DFT results

formula & space group & system & theory & remark & result \\
\hline
RhSi & Pnma & Mo migration by the interstitial mechanism, axes b < a < c & optB86b-vdW on r2SCAN geometries & not checked against measurements & migration energy along [010] 0.90 eV; migration energy for three-dimensional diffusion 1.44 eV; formation energy of the highest transition state for Mo migration, referenced to bulk Mo 4.93 eV; ΔE (true interstitial − most stable form, on a host atom's site) 0.39 eV; activation energy for migration as a true interstitial, with no stop on a host atom's site 1.14 eV \\
SiO2 on Si0.75Ge0.25(110) strained to Si & - & Si dangling bond (backed by three Si, a centre of the Pb family) near the interface, 0.9 Å into the Si0.75Ge0.25 from interface 1, total charge 0, reaction: Si• + H2S → Si-SH + H & RPBE + transition-state theory with a kT/h prefactor & one path at one site in one model; the bonds that change differ from those named; the released atom ends up bonded, not free; the products have a lower arrangement; not checked against measurements & decadic logarithm of the ZPVE-corrected rate constant of the reverse reaction in s⁻¹ at 125 °C 9.9; decadic logarithm of the ZPVE-corrected rate constant of the reverse reaction in s⁻¹ at 400 °C 11.3 \\
solid-to-gas transition of Cu4(O2CCF3)4 & - & disordered molecular crystal modeled as ordered, space group P21/c, 4 formula units in the primitive cell & PBE0-D4//rev-vdW-DF2 & the same calculation in rev-vdW-DF2 missed its lab check on differences between like compounds & static-lattice sublimation energy 145.0 kJ mol⁻¹; sublimation enthalpy at 298 K from the static energy with a −2RT correction 140.0 kJ mol⁻¹; D4 vdW part of the vibrationless sublimation energy 150.2 kJ mol⁻¹ \\
amorphous InGaZnO_x (In/Ga/Zn molar ratio 1/3/2) & - & In atom (bonded to 5 O; to 6 O without the defect; 3.68 Å from the defect) at an O vacancy with one H 2.2 Å away (charge -1; as H on metal; the missing O was bonded to 3 Ga; the metals nearest to the vacant site are Ga at 1.6 Å, Ga at 1.6 Å, Ga at 2.5 Å, Ga at 3.2 Å and Ga at 3.3 Å) & r²SCAN & not checked against measurements; a learned potential made the glass; metals trap two of the electrons, and in HSE06 such forms are almost never as stable as charge +1; without the cell's charged background, about 0.2 eV higher per unit of positive charge; with the core hole its sign may differ & initial-state contribution to the In 1s binding energy shift from the average over In atoms in the defect-free film 0.70 eV; initial-state In 1s core-level binding energy shift relative to the same atom in the defect-free structure 0.24 eV \\
bixbyite diindium trioxide & Ia-3 & Mo–F defect pair (Mo_In–F_i), lowest-energy configuration for each charge state & r²SCAN & the supercell may bias an open shell's anisotropy; not checked against measurements & P_min (q = 0), lowest principal value of the elastic dipole tensor Pij (P > 0 for expansion) -0.7 eV; P2 (q = 0), elastic dipole tensor eigenvalue with P1 ≤ P2 ≤ P3 (positive for expansion) 2.2 eV; elastic dipole tensor, max. principal value (q = 0, > 0 for expansion) 2.9 eV \\
ZnInGaO4 (IGZO) & R3m & Co atom occupying a Ga lattice site (Co_Ga), ordered structure, neutral charge state, 2 unpaired electrons, defect concentration 1×10²⁰ cm⁻³ & HSE06 (partly with r2SCAN force constants) + T-matrix and Boltzmann transport & the same calculation in r2SCAN missed its lab check; leaves out scattering by the defect's spin or reorientation; the real, disordered material conducts heat much less well & average inverse phonon lifetime due to defects at 1.5 THz 0.11 ns⁻¹; average inverse phonon lifetime due to defects at 2 THz 0.28 ns⁻¹ \\
Sn_In defect near the interface between amorphous Al2O3 and the amorphous In3GaZn2O8 beneath it & - & 6.6 Å into the amorphous In3GaZn2O8 from interface 1, at a site bonded to 6 O, Fermi level at the VBM of amorphous In3GaZn2O8, against grey Sn and tetragonal In & HISS & one site in one model; a hybrid's energy for a metal is a doubtful reference; not checked against measurements & defect formation energy in charge state +1 -3.01 eV \\
alpha-aluminum(III) oxide & R-3c & Re atom occupying an Al lattice site (Re_Al), charge +2, spin 1, about C1 symmetry, nucleus: Al with 6 O at 1.81 to 2.05 Å, 2.9 Å from the atom with the most spin & PBEsol on HSE06 geometries & the isotropic part lacks core polarization & a_iso(²⁷Al) 11.1 MHz; ²⁷Al dipolar hyperfine coupling b (A∥ = a_iso + 2b) 1.00 MHz \\
GaN(10-10), with one OH on each top Ga and one H on each top N & - & N atom (in C8H25HfN4; bonded to H, 2 C and Hf) of reacted Hf(NMe2)4 (split into C6H18HfN3 (on O) and C2H7N (with H from the slab, with no bond to the surface)), coverage 1.01 per nm² & r2SCAN ΔSCF on r2SCAN+rVV10 geometries & not checked against measurements; other products may be lower & N 1s XPS chemical shift vs. N bonded to 2 C and one Hf in gaseous tetrakis(dimethylamido)hafnium 1.50 eV; N 1s BE shift due to initial-state effects, relative to N with bonds to 2 C and Hf in Hf(NMe2)4 vapor 1.89 eV; part of the N 1s core-level shift arising from screening of the core hole, referenced to N bonded to 2 C and Hf in tetrakis(dimethylamino)hafnium vapor -0.39 eV \\
polar orthorhombic HfO2 (space group 29) with cation-site Sc at 12.5% and compensating O vacancies on 3.12% of the O sublattice & - & one Hf28Sc4O62 quasi-random supercell as a single-domain (001) film, equibiaxial strain of 0%, Voigt axes set with 1 on the long axis and 3 on the polarization vector counted from the fluorite structure & LDA & not checked against measurements & elastic stiffness constant C44 80 GPa; elastic stiffness constant C55 76 GPa; elastic stiffness constant C66 115 GPa \\
product complex of the gas-phase oxygen transfer Ru(cymene) + N2O → RuO(cymene) + N2 & - & triplet; cymene: p-cymene & PBE0-D3(BJ)//ωB97X-D3(BJ) (ωB97X-V for some structures) & not checked against measurements & H(298 K) − ΣH(free reactants, 298 K) -290.5 kJ mol⁻¹ \\
initially unpassivated, dimerized silicon (100) in the buckled p(2×2) structure, after adsorbing 6.8 nitrogen atoms per nm² & - & reaction NH3(g) → N(surface) + 3/2 H2(g), cell area 1.18 nm² & HSE06//r2SCAN+rVV10 & r2SCAN+rVV10 missed its lab check on metals; a rebuilt layer, which a real surface needn't reach & mean reaction energy between zero coverage and this coverage -0.09 eV \\
hexagonal boron nitride & - & Al–Si defect pair (Al_B–Si_B), at the measured lattice, charge 0, spin 1/2, about C1 symmetry, nucleus: B with 3 N at 1.43 to 1.46 Å, 2.62 Å from the atom with the most spin & HSE & in a test radical the isotropic part was over 25% off the all-electron value & smallest-magnitude principal value of the ¹¹B hyperfine tensor -0.36 MHz; intermediate-magnitude principal value of A(¹¹B) -1.83 MHz; boron-11 HFC principal value (largest in magnitude) -2.57 MHz; core-polarization contribution to the ¹¹B isotropic hyperfine coupling constant -0.24 MHz \\
Mo-N bond breaking by aqueous HCl etchant on surface-oxidized Mo nitride (surface cluster model MoO2(OH)-NHMoO2OH) & - & 1 M pre-complexed etchant, +3 explicit H2O, new metal-ligand bond forms first & ωB97M-V/SMD//B3LYP-D4 & this method missed its lab check; the metal has fewer neighbors than in many solids, so may react far more easily than its film; the metal may hold too few waters; ωB97M-V's barriers on metals are below measured ones; forms with a further bridge, which can be much lower, were left out & Δ‡G at 25 °C (greatest increase from the reactants or any preceding local minimum) 27.0 kJ mol⁻¹; log10 of the Eyring rate constant per bond (s⁻¹) at 25 °C and 1 M preassociated etchant 8.1 \\
the aqueous cleavage of the Si-N bond of Si(NHSiH3)2(NH2)-NH2 (a cluster model of silicon nitride) by H2PO4⁻ & - & 3 further explicit waters, etchant at 1 mol/L, associative path & PBE0-D3(BJ)/SMD//B3LYP-D4 & this method missed its lab check & free energy of the pre-reaction complex with respect to the isolated reactants at 25 °C 10.4 kJ mol⁻¹; Gibbs free energy of the first transition state (Si-O bond formation) relative to the separated reactants at 25 °C 31.2 kJ mol⁻¹; relative free energy ΔG of the adduct IM1 at 25 °C (separated reactants taken as zero) -27.4 kJ mol⁻¹; ΔG(separated reactants → adduct Int2) at 25 °C -22.7 kJ mol⁻¹; Gibbs free energy of the second transition state (H transfer) relative to the separated reactants at 25 °C -21.4 kJ mol⁻¹; Gibbs free energy change for forming the third intermediate (adduct) from the isolated reactants at 25 °C -26.9 kJ mol⁻¹ \\
the gas-phase dissociative electron attachment e⁻ + MoCl5(py) → MoCl5⁻ + pyridine & - & py: pyridine & PBE0-D3(BJ)//ωB97X-D3(BJ) & not checked against measurements & thermochemical reaction threshold ΔE(0 K) -2.98 eV \\
reaction Si2H6* → 2 SiH3* on Si-terminated tetragonal MoSi2(112) precovered with 16.9 F per nm² & - & A = 1.24 nm² & harmonic transition-state theory on r2SCAN+rVV10//rev-vdW-DF2 & the same calculation in rev-vdW-DF2 missed its lab check on clean surfaces' barriers; the surface itself rearranges; the layer rearranges into a higher form than its reference, and a lower one may exist; the layer has a lower arrangement that the search missed; may include a further rebuilding of the surface; only an estimate, as no saddle converged & log10 kb (s⁻¹ per site, unit coverages) at 300 °C -15.6 \\
Ba-substituted perovskite SrTiO3 (4 Ba on Sr sites per 8 formula units) & - & one quasi-random cell, (111) film at -2% biaxial strain, space group Cc, pseudocubic axes a ≤ b ≤ c & PBEsol on r2SCAN+rVV10 geometries & not checked against measurements; for one orientation of the dopants & mean Ti Born charge Z* parallel to a 7.02 e; average Ti Born charge Z* parallel to b 7.02 e; average c-axis Born charge of titanium 7.01 e; mean O Born charge Z* parallel to a -3.23 e; average O Born charge Z* parallel to b -3.23 e; average c-axis Born charge of oxygen -3.23 e \\
dissociation of adsorbed CH3CH2OH into adsorbed CH3CH2O and H on the Ir(111) surface precovered with 1.9 MeCp ligands per nm² & - & A = 1.61 nm² & RPBE//rev-vdW-DF2 & the reactant is unbound in this method, so this means little & forward activation barrier from the adsorbed reactant 0.69 eV \\
In-Ga-O in the amorphous phase (In:Ga at. ratio 1:2) & - & O atom (bonded to 3 Ga at 1.84 to 2.10 Å), non-defective cell, melt-quench realization 5 & r2SCAN with semicore states & such values missed their lab check; a learned potential made the glass & ¹⁷O quadrupole coupling C_Q (eQV_zz/h) 5.25 MHz \\
glassy SnO2 & - & reaction Sn-O + H2O → Sn-OH + H-O of one molecule with one Sn-O bond, attack on Sn bonded to 7 O, cleaving one typical 2.22 Å bond to O that links 3 Sn, at 113° and 139° to that bond & r2SCAN+rVV10 & a learned potential made the glass; the attacked bond doesn't fully break & computed zone-center band gap of the transition-state supercell 1.01 eV; computed Eg (supercell, Γ, product state) 1.05 eV \\
amorphous HfO2 with 6.7 OH per nm² & - & band of the bend of OH bonded to two Hf (the 5th highest in wavenumber of 6 such; one mode per cell), 1.2 nm² cell & rev-vdW-DF2 & not checked against measurements; one small patch, and a learned potential made the glass & IR intensity per cell with the field normal to the surface 43 km/mol \\
H adatom on Cl-precovered, Si-terminated Mo3Si(110) (8.9 Cl/nm²) & - & A = 1.35 nm² & RPBE//rev-vdW-DF2 & the same calculation in rev-vdW-DF2 missed its lab check on clean surfaces & formation energy w.r.t. H2 gas -0.11 eV; change in adsorption energy relative to the clean surface (positive = weaker binding) -0.18 eV \\
GaN with dual cation substitution by Mg (12.5%) and Sn (12.5%) in the layered-hexagonal (h-BN-type) phase, layers held planar & - & zero stress, one Ga36Mg6Sn6N48 special quasirandom structure (SQS) & GGA-PBEsol & not checked against measurements & energy relative to the wurtzite phase 351.1 meV per formula unit \\